First-principles data

HSE06 + SOC gives electron transport in AuGeInS3 (space group Cmcm) a thermopower at room temperature for a doping level of 1e+21 cm⁻³ of -47 μV K⁻¹.
DFT (r2SCAN) gives Ca4Zn2N (calcium zinc nitride) (space group I41/amd) an electric field gradient V_zz at N of -0.23 ×10²¹ V/m², a N quadrupolar asymmetry parameter η_Q of 0.22, a modulus of the nitrogen nuclear quadrupole coupling e²Qq/h of 0.112 MHz and a N NQR frequency ν_NQR (highest line) of 0.090 MHz.
DFT (r2SCAN) gives Mg2IrGa3 intermetallic (space group P63/mmc) a modulus of the iridium nuclear quadrupole coupling e²Qq/h of 225 MHz and an Ir NQR frequency ν_NQR (highest line) of 113 MHz.
DFT (r2SCAN) predicts that IrAuSb4 (space group P21/c) has a modulus of the gold nuclear quadrupole coupling e²Qq/h of 53.6 MHz and an Au NQR frequency ν_NQR (highest line) of 28.8 MHz.
r2SCAN+U+rVV10 gives Cl2I2NiTl2 (space group Fmmm) a valence-band separation E_v1 − E_v2 within the VBM spin channel of 0.00 eV.
r2SCAN+rVV10 predicts that Co(0001) in contact with LiTaO3(11−20) (lithium niobate type) (remark: this method failed a lab check: a work of adhesion's change between two substrates) has a work of separation of 1.16 J/m², a work of adhesion (limited to the metal's work of cohesion) of 1.16 J/m² and a θ_c of 123 deg.
DFT (r2SCAN) predicts that Ba2GePt6Sb (space group R-3m) has an electric field gradient V_zz at Pt of 20.6 ×10²¹ V/m² and a Pt quadrupolar asymmetry parameter η_Q of 0.77.
r2SCAN+rVV10 gives Pm-3m PdCu3(100) on Fd-3m ZnGa2O4(100) (remark: this method failed a lab check: work of separation) a work of separation of 1.47 J/m².
hybrid DFT (HSE06) gives a vacant sulfur site (Va_S) in Cu2HgSSe3Si (space group Cm) a trap level E_t − E_v (0/2+) of 0.17 eV, a trap depth E_c − E_t (0/2+) of 0.91 eV, a trap level E_t − E_v (1-/0) of 1.05 eV and a trap depth E_c − E_t (1-/0) of 0.02 eV.
r2SCAN+U shifted to the HSE06 gap gives MgMo2O10P2 (space group P-1) a direct absorption coefficient at 589 nm of 12 per μm.
HSE06 + SOC predicts that electron transport in ClCs3O (space group Pnma) has a max. power factor/τ (T = 900 K) of 14 ×10¹⁰ W/(m K² s).
r2SCAN+rVV10 predicts that F6O2Rh (space group P-1) has a Rh local moment of 1.20 μB and an O local moment of -0.45 μB.
r2SCAN + SOC predicts that Sc5Co2Cu intermetallic (space group I4/mcm) has a cobalt orbital moment m_orb for S ∥ c of 0.031 μB and an orbital moment μ_L of Co for spins parallel to the a axis of 0.030 μB.
DFT (r2SCAN) predicts that amorphous Fe0.72Ti0.09B0.19 alloy (remark: a learned potential made the glass; the density missed its lab check) has a Young's modulus of elasticity of 153.288 GPa, a mean coordination by solid-angle shells of 12.215 and a mean bond length by solid-angle shells of 2.505 Å.
DFT (r2SCAN) gives Tc3Ir (space group P63/mmc) a modulus of the iridium nuclear quadrupole coupling e²Qq/h of 115 MHz and an Ir NQR frequency ν_NQR (highest line) of 57.5 MHz.
DFT (r2SCAN) predicts that Ti3Ni2IrGa3 intermetallic (space group P-62m) has a magnon stiffness constant D of 255 meV Å² and a micromagnetic exchange constant of 1.3 pJ/m.
r2SCAN + SOC predicts that Ti2Fe3Si (titanium iron silicide) (space group P63/mmc) has a magnetocrystalline anisotropy K of -0.19 MJ/m³ and a MAE of -0.030 meV per magnetic atom.
DFT (r2SCAN) gives Co4RhIr3 intermetallic (space group C2/m) an electric field gradient V_zz at Rh of 1.92 ×10²¹ V/m².
r2SCAN+U+rVV10 shifted to the HSE06 gap predicts that K2Hg2NiBr8 (space group C2/m) has a theoretical onset energy in excess of the band gap E_g of 0.41 eV, an absorption threshold for vertical transitions at α = 10 μm⁻¹ of 3.78 eV, a direct absorption coefficient at 589 nm of 0.00 per μm and a theoretical maximum power conversion efficiency of a 0.5 μm thick solar cell from direct absorption of 3.8 %.
r2SCAN+rVV10 with HSE06 band edges predicts that the tetragonal ZrO2(100)/Bi2Se3O10(100) heterointerface (remark: this method missed its lab check) has a conduction band lineup (ZrO2 measured from Bi2Se3O10) of 1.72 eV.
r2SCAN with HSE06 band edges predicts that iron substituting for antimony (Fe_Sb) in AuO3Sb (space group C2/m) (reservoirs: phases into which the host would decompose) (remark: The perfect crystal gains by a distortion that a defect or a carrier set off in another calculation, so it is probably unstable at 0 K, and these numbers are for the undistorted form) has an energy of defect formation with the Fermi level at the gap centre of 0.82 eV.
DFT (r2SCAN) gives La2Ir2Ga intermetallic (space group Immm) an electric field gradient V_zz at Ir of 36.3 ×10²¹ V/m² and an Ir quadrupolar asymmetry parameter η_Q of 0.70.
r2SCAN + SOC gives MgCoSb (magnesium cobalt antimonide) (space group R-3m) a m_L(Co) with the spin axis along [−0.30 −0.59 1] of 0.059 μB.
DFT (r2SCAN) gives the 193Ir Mössbauer spectrum of Sc4Ni3Ir (space group Pmmm) a Mössbauer quadrupole splitting of iridium of -0.95 mm/s, an electric field gradient V_zz at Ir of -5.90 ×10²¹ V/m² and an Ir quadrupolar asymmetry parameter η_Q of 0.54.
HSE06 + SOC gives mobile holes (h⁺) in potassium rhodizonate (C3KO3) a max. power factor/τ (T = 300 K) of 7.5 ×10¹⁰ W/(m K² s), a max. power factor/τ (T = 600 K) of 7.8 ×10¹⁰ W/(m K² s) and a max. power factor/τ (T = 900 K) of 6.9 ×10¹⁰ W/(m K² s).
DFT (r2SCAN) gives the 197Au Mössbauer resonance in BaAuIn5 intermetallic (space group P4/mmm) a Mössbauer quadrupole splitting of gold of 0.01 mm/s, an electric field gradient V_zz at Au of 0.107 ×10²¹ V/m² and an Au quadrupolar asymmetry parameter η_Q of 0.00.
r2SCAN + SOC predicts that BaFe2CmO5 (space group P4/mmm) has a magnetocrystalline anisotropy K of 0.47 MJ/m³ and a MAE of 0.12 meV per magnetic atom.
HSE06 + SOC gives electron transport in LaCuSn intermetallic (space group P63/mmc) a thermopower at room temperature for a doping level of 1e+21 cm⁻³ of -10 μV K⁻¹.
DFT (r2SCAN) gives the 193Ir Mössbauer resonance in GaGeIr2Mn2Ti2 (space group P-4m2) a Mössbauer quadrupole splitting of iridium of -1.04 mm/s, an electric field gradient V_zz at Ir of -6.39 ×10²¹ V/m² and an Ir quadrupolar asymmetry parameter η_Q of 0.60.
r2SCAN+rVV10 predicts that La7AuBr12 (lanthanum gold bromide) (space group P-1) has an electric field gradient V_zz at Au of 24.4 ×10²¹ V/m², an Au quadrupolar asymmetry parameter η_Q of 0.11, a modulus of the gold nuclear quadrupole coupling e²Qq/h of 322 MHz and an Au NQR frequency ν_NQR (highest line) of 161 MHz.
hybrid DFT (HSE06) gives silicon substituting for oxygen (Si_O) in a-In–Ga–Zn–O (14.3 at.% In, 14.3 at.% Ga, 14.3 at.% Zn and 57.1 at.% O) (⟨…⟩ over sites) (remark: this method failed its lab check; a learned potential made the glass; only 1 of 6 sites gave a value) a trap level E_t − E_v (1-/0) of 3.72 eV and a trap depth E_c − E_t (1-/0) of -1.02 eV.
DFT (r2SCAN) gives the 197Au Mössbauer resonance in Au2AgGa intermetallic (space group P4/mmm) a Mössbauer quadrupole splitting of gold of 0.06 mm/s.